First-principles data

| Formula | Case | Theory | Remark | Ti 2p3/2 XPS peak position on a Fermi-referenced binding-energy scale calibrated with one measured line [eV] |
|---|---|---|---|---|
| bare TiN(100) | surface Ti atom (bonded to 5 N, and to Cl of the adsorbate; 0.1 Å above the adsorbate-free surface's top heavy atom) beside reacted ClF3 (split into Cl (on Ti) and 3 × F (on Ti)), coverage 0.86 per nm² | PBEsol ΔSCF on r2SCAN+rVV10 geometries | its lab check passed, but had no case like this; its calibration, in a metal, may not carry over; other products may be lower | 455.32 |
| bare, unpassivated (001) surface of the C54 polymorph of TiSi2 | surface Ti atom (bonded to 8 Si, and to C of the adsorbate; 0.1 Å below the adsorbate-free surface's top heavy atom) beside reacted GaMe3 (split into C2H6Ga (on Si and Ti) and CH3 (on Si and Ti)), at a coverage of 0.64/nm² | r2SCAN ΔSCF on r2SCAN+rVV10 geometries | its lab check passed, but had no case like this; the thin slab distorts; the surface is metastable, as it has a lower form; its calibration, in a metal, may not carry over; other products may be lower | 453.68 |